| crystal | space group | case | theory | net spin on all the In atoms [electrons] | net spin on all the O atoms [electrons] | net spin on all the Rh atoms [electrons] |
|---|---|---|---|---|---|---|
| bixbyite In2O3 | Ia-3, No. 206 | Rh atom occupying an In lattice site, charge +1, spin 1/2, on the In site with 6 O at a mean 2.18 Å, about Ci symmetry | PBEsol on HSE06 geometries | 0.02 | 0.38 | 0.59 |